Computed values

formula	space group	case	functional	remark	result	observed
HgCdS2 (mercury cadmium sulfide)	Ibam, No. 72	gap: HSE06, wavelength: 589, thickness: 500	an independent-particle absorption spectrum (r²SCAN+rVV10, shifted to HSE06's gap)	-	Abbe value 11.1	-
RhTe3 (rhodium telluride)	Pnnm, No. 58	-	r²SCAN+D4	-	worst-axis ρλ product 505.8 10⁻¹⁶ Ω m²; plasma frequency anisotropy ωp,max/ωp,mid 1.1	-
Ag3ITe	Pmm2, No. 25	-	PBE	-	calculated density 6.23 g/cm³; signed distance to the hull of all other phases (positive above) 74 meV atom⁻¹; cohesive energy Ec 2.33 eV/atom	-
SrSn	Cmcm	-	r²SCAN+rVV10	-	calculated density 4.99 g/cm³; signed distance to the hull of all other phases (positive above) -76 meV atom⁻¹; cohesive energy Ec 3.52 eV/atom; density of states at the Fermi energy 0.38 per eV per atom	density 5.02 g/cm³ (CrB type, X-ray diffraction)
C2K2O6Zn	C2/m, No. 12	-	r2SCAN	-	V/N 12 Å³/atom	-
Na2BeF4 (sodium beryllium fluoride)	Fddd, No. 70	-	r²SCAN, of the electrons alone, at long wavelengths	-	refractive index (RI) 1.334; n_max − n_min 0.004	-
BaAgP (barium silver phosphide)	P63/mmc, No. 194	gap: HSE06, wavelength: 589, thickness: 500	r²SCAN with independent particles and HSE06's gap, where absorption reaches 1 per μm	by direct transitions alone, 0.07 eV above the indirect gap	absorption onset (α = 1 μm⁻¹) 1.02 eV	-
cristobalite-type BAsO4	I-4	-	an optimally tuned hybrid (PBE-based)	-	tuned percentage of short-range HF exchange 32.6 %; position variance ⟨r²⟩ − ⟨r⟩² of the tuning Wannier function 1.75 Å²	-